Calculated properties

Formula; Space group; Case; Theory; Remark; Result
clean Si(001)-2×1; -; band of the scissor of SiH2 bonded to Cl and Si (one mode per cell) at the reacting site after the step SiH3Cl(g) → SiH2Cl* + H* (at the two atoms of one dimer (bare Si and bare Si)), 2.4 nm² cell; rev-vdW-DF2; the product may have lower forms; harmonic vibrational frequency 895 cm^-1
tetragonal ZrO₂ (P42/nmc); -; clamped to the polar phase's (111) plane at +3% biaxial strain, in its own lowest orientation; r2SCAN+rVV10; "not checked against measurements; the tetragonal cell is distorted, and is tetragonal only on average; the atoms moved further after the cell was relaxed, which leaves some stress"; "pseudocubic short-axis length 5.133 Å; intermediate edge length of the pseudocubic cell 5.134 Å; long-axis lattice parameter of the pseudocubic cell 5.274 Å"
melt-quenched amorphous InGaZnO₄ (quench rate 3 K/ps); -; "O atom (bonded to 2 In and 1 Ga; to 2 In, 1 Ga and 1 Zn without the defect; 3.16 Å from the defect) at an O vacancy holding one H (charge +1; as H on metal; the missing O was bonded to 1 In, 1 Ga and 2 Zn; nearest metals Zn at 1.7 Å, Zn at 1.8 Å, Ga at 2.1 Å, In at 3.0 Å and Zn at 3.2 Å)"; HSE06 on r2SCAN geometries; "such values missed their lab check; a learned potential made the glass; includes a lasting rearrangement of the glass"; ¹⁷O quadrupolar coupling constant C_Q 4.93 MHz
CHNH* decomposition to CNH* + H* over Mo/N-terminated β-Mo₂N(001); -; -; harmonic transition-state theory on r2SCAN+rVV10//rev-vdW-DF2; "the same calculation in rev-vdW-DF2 missed its lab check on barriers; the program warned about an electronic state"; log10 k_b (s⁻¹ per site, unit coverages) at 300 °C 8.3
quartz (SiO₂); P3₂21; defect pair of a H interstitial and an As substitutional on Si, charge +1, spin 1/2, about C1 symmetry, nucleus: H with 1 O at 0.99 Å, part of the defect, 2.73 Å from the atom with the most spin; r2SCAN on HSE06 geometries; this charge is never the stable one; "¹H isotropic hyperfine coupling constant 7.26 MHz; ¹H anisotropic hyperfine constant b (A∥ = a + 2b) 9.99 MHz; spin-up minus spin-down electron count in the atom's Voronoi cell 0.015 electrons"
monoclinic HfO2; P21/c; interstitial C, net spin 0 μB at charge +4 and 1 μB at charge +3, in a metastable form at charge +3; DD-r2SCAN; "one charge is never the lowest (negative U); such values missed their lab check"; vertical photoionization energy for electron emission from charge state +3 2.90 eV
MoO₂Br₂* → MoOBr₂* + O* on Mo(110); -; -; harmonic transition-state theory on RPBE//rev-vdW-DF2; "it probably has a faster way to split; further bonds break past the saddle"; "lg(k_fwd/s⁻¹) at 200 °C 9.2; lg(k_fwd/s⁻¹) at 300 °C 9.8; lg(k_fwd/s⁻¹) at 400 °C 10.2; log10 k_b (s⁻¹ per site, unit coverages) at 300 °C 8.0; log10 γ at 300 °C, γ = reaction probability per gas-surface collision 0.0"
wurtzite GaN; P6₃mc; Co substitutional on Ga, charge -1, 3 unpaired electrons; r2SCAN; -; "distance between Co and its 3 nearest N neighbours 2.01 Å; k_stretch(Co–N) for the 3 nearest N atoms 5.8 eV/Å²; d(Co–N) for the 4th nearest N atom 2.02 Å; spring constant along the line from cobalt to the 4th closest nitrogen atom 5.4 eV/Å²"